[r²SCAN+rVV10] triclinic C10H7BrN2O2 [P-1, triclinic]: electrons per atom (filled shells, N 2p) = 3.2, band centre from the valence band top (filled shells, N 2p) = -5.82 eV, electrons per atom (filled shells, Br 4p) = 5.0, band centre from the valence band top (filled shells, Br 4p) = -3.20 eV
[r²SCAN+rVV10] monoclinic Tl3La2ScTe6 [C2/m, monoclinic]: electrons per atom (filled shells, Sc 3d) = 1.6, band centre from the valence band top (filled shells, Sc 3d) = -2.38 eV, electrons per atom (filled shells, Te 5s) = 1.7, band centre from the valence band top (filled shells, Te 5s) = -10.91 eV, electrons per atom (filled shells, Te 5p) = 4.5, band centre from the valence band top (filled shells, Te 5p) = -2.42 eV
[r²SCAN] orthorhombic Y3Zn9Ge2 [Immm, orthorhombic]: electrons per atom (filled shells, Y 4d) = 2.7, band centre from the Fermi level (filled shells, Y 4d) = -2.19 eV, electrons per atom (filled shells, Zn 3d) = 10, band centre from the Fermi level (filled shells, Zn 3d) = -7.58 eV, electrons per atom (filled shells, Ge 4s) = 1.6, band centre from the Fermi level (filled shells, Ge 4s) = -8.88 eV
[r²SCAN] tetragonal VCrRh2 [P4/mmm, tetragonal]: electrons per atom (filled shells, V 3d) = 3.8, band centre from the Fermi level (filled shells, V 3d) = -2.19 eV, electrons per atom (filled shells, Cr 3d) = 4.9, band centre from the Fermi level (filled shells, Cr 3d) = -2.23 eV, electrons per atom (filled shells, Rh 4d) = 8.3, band centre from the Fermi level (filled shells, Rh 4d) = -3.25 eV
[r²SCAN+rVV10] orthorhombic Sc4Bi3Te [Cmmm, orthorhombic]: electrons per atom (filled shells, Te 5s) = 1.7, band centre from the Fermi level (filled shells, Te 5s) = -12.71 eV, electrons per atom (filled shells, Te 5p) = 4.7, band centre from the Fermi level (filled shells, Te 5p) = -4.39 eV
[r²SCAN] cubic LaPdAu4 [F-43m, cubic]: electrons per atom (filled shells, La 5d) = 2.2, band centre from the Fermi level (filled shells, La 5d) = -3.29 eV, electrons per atom (filled shells, La 4f) = 0.2, band centre from the Fermi level (filled shells, La 4f) = -2.88 eV, electrons per atom (filled shells, Pd 4d) = 9.5, band centre from the Fermi level (filled shells, Pd 4d) = -1.92 eV
[r²SCAN] monoclinic Zr8Sn2Sb [C2/m, monoclinic]: electrons per atom (filled shells, Sb 5s) = 1.5, band centre from the Fermi level (filled shells, Sb 5s) = -10.45 eV, electrons per atom (filled shells, Sb 5p) = 3.6, band centre from the Fermi level (filled shells, Sb 5p) = -3.96 eV
[r²SCAN+U+rVV10] Cu2MoBr6 [C2/m]: electrons per atom (filled shells, Cu 3d) = 9.6, band centre from the Fermi level (filled shells, Cu 3d) = -1.85 eV, electrons per atom (filled shells, Mo 4d) = 4.6, band centre from the Fermi level (filled shells, Mo 4d) = -3.40 eV, electrons per atom (filled shells, Br 4p) = 5.4, band centre from the Fermi level (filled shells, Br 4p) = -3.05 eV
[r²SCAN] TbNiIn2 [Cmcm]: electrons per atom (filled shells, In 5p) = 2.3, band centre from the Fermi level (filled shells, In 5p) = -2.83 eV
[r²SCAN+U] Mn2(CO3)3 [P-1]: electrons per atom (filled shells, Mn 3d) = 4.9, band centre from the valence band top (filled shells, Mn 3d) = -3.55 eV, electrons per atom (filled shells, C 2p) = 1.4, band centre from the valence band top (filled shells, C 2p) = -6.54 eV, electrons per atom (filled shells, O 2p) = 4.8, band centre from the valence band top (filled shells, O 2p) = -3.83 eV
[r²SCAN] cubic MgCuAg2 [Fm-3m, cubic]: electrons per atom (filled shells, Cu 3d) = 9.8, band centre from the Fermi level (filled shells, Cu 3d) = -2.56 eV, electrons per atom (filled shells, Ag 4d) = 9.9, band centre from the Fermi level (filled shells, Ag 4d) = -5.31 eV
[r²SCAN+rVV10] triclinic C24H16CoN10Se2 [P-1, triclinic]: electrons per atom (filled shells, Co 3d) = 7.2, band centre from the valence band top (filled shells, Co 3d) = -2.05 eV, electrons per atom (filled shells, C 2p) = 2.6, band centre from the valence band top (filled shells, C 2p) = -5.81 eV, electrons per atom (filled shells, N 2p) = 3.1, band centre from the valence band top (filled shells, N 2p) = -5.33 eV
[r²SCAN] orthorhombic Y4Pt3Ga [Pmm2, orthorhombic]: electrons per atom (filled shells, Ga 4p) = 2.4, band centre from the Fermi level (filled shells, Ga 4p) = -2.07 eV
[r²SCAN] monoclinic KThReN4 [P21/m, monoclinic]: electrons per atom (filled shells, K 3p) = 6.0, band centre from the valence band top (filled shells, K 3p) = -12.71 eV, electrons per atom (filled shells, Th 6d) = 1.6, band centre from the valence band top (filled shells, Th 6d) = -2.58 eV, electrons per atom (filled shells, Th 5f) = 0.6, band centre from the valence band top (filled shells, Th 5f) = -1.33 eV
[r²SCAN+rVV10] Cs2SiTe4 [C2/m]: electrons per atom (filled shells, Cs 5p) = 6.0, band centre from the valence band top (filled shells, Cs 5p) = -8.29 eV, electrons per atom (filled shells, Si 3p) = 2.5, electrons per atom (filled shells, Te 5s) = 1.8, band centre from the valence band top (filled shells, Te 5s) = -10.36 eV, electrons per atom (filled shells, Te 5p) = 4.5
[r²SCAN] tetragonal Hf9TiIn2 [P4/mmm, tetragonal]: electrons per atom (filled shells, In 5p) = 2.5, band centre from the Fermi level (filled shells, In 5p) = -2.70 eV
[r²SCAN] monoclinic CoNiSn6 [C2/m, monoclinic]: electrons per atom (filled shells, Co 3d) = 8.1, band centre from the Fermi level (filled shells, Co 3d) = -1.55 eV, electrons per atom (filled shells, Ni 3d) = 8.9, band centre from the Fermi level (filled shells, Ni 3d) = -2.20 eV, electrons per atom (filled shells, Sn 5s) = 1.5, band centre from the Fermi level (filled shells, Sn 5s) = -7.50 eV
[r²SCAN] tetragonal SrAu2Al2 [I4/mmm, tetragonal]: electrons per atom (filled shells, Au 5d) = 9.7, band centre from the Fermi level (filled shells, Au 5d) = -5.23 eV, electrons per atom (filled shells, Al 3p) = 2.6, band centre from the Fermi level (filled shells, Al 3p) = -2.90 eV
[r²SCAN] triclinic La3SnC [P-1, triclinic]: electrons per atom (filled shells, Sn 5p) = 3.0, band centre from the Fermi level (filled shells, Sn 5p) = -1.59 eV, electrons per atom (filled shells, C 2p) = 2.9, band centre from the Fermi level (filled shells, C 2p) = -3.71 eV
[r²SCAN] cubic HfTaZn4 [F-43m, cubic]: electrons per atom (filled shells, Hf 5d) = 3.7, band centre from the Fermi level (filled shells, Hf 5d) = -1.91 eV, electrons per atom (filled shells, Ta 5d) = 4.5, band centre from the Fermi level (filled shells, Ta 5d) = -1.60 eV, electrons per atom (filled shells, Zn 3d) = 9.9, band centre from the Fermi level (filled shells, Zn 3d) = -7.48 eV
[r²SCAN+rVV10] triclinic C20H25NO5 [P1, triclinic]: electrons per atom (filled shells, C 2p) = 2.7, band centre from the valence band top (filled shells, C 2p) = -5.47 eV, electrons per atom (filled shells, H 1s) = 0.7, band centre from the valence band top (filled shells, H 1s) = -5.49 eV, electrons per atom (filled shells, O 2p) = 4.3, band centre from the valence band top (filled shells, O 2p) = -4.46 eV
[r²SCAN] Hf2NiPt [Amm2]: electrons per atom (filled shells, Hf 5d) = 3.0, band centre from the Fermi level (filled shells, Hf 5d) = -2.69 eV, electrons per atom (filled shells, Ni 3d) = 8.8, band centre from the Fermi level (filled shells, Ni 3d) = -2.22 eV, electrons per atom (filled shells, Pt 5d) = 8.8, band centre from the Fermi level (filled shells, Pt 5d) = -4.54 eV
[r²SCAN] tetragonal Ca2Pd9Bi [P4/mmm, tetragonal]: electrons per atom (filled shells, Pd 4d) = 9.5, band centre from the Fermi level (filled shells, Pd 4d) = -2.35 eV, electrons per atom (filled shells, Bi 6s) = 1.8, band centre from the Fermi level (filled shells, Bi 6s) = -11.12 eV, electrons per atom (filled shells, Bi 6p) = 2.9, band centre from the Fermi level (filled shells, Bi 6p) = -4.69 eV
[r²SCAN+U] monoclinic RbTlPuCl6 [Cc, monoclinic]: electrons per atom (filled shells, Rb 4p) = 6.0, band centre from the valence band top (filled shells, Rb 4p) = -8.81 eV, electrons per atom (filled shells, Tl 6s) = 2.0, band centre from the valence band top (filled shells, Tl 6s) = -2.70 eV, electrons per atom (filled shells, Tl 6p) = 0.6, electrons per atom (filled shells, Pu 6d) = 2.3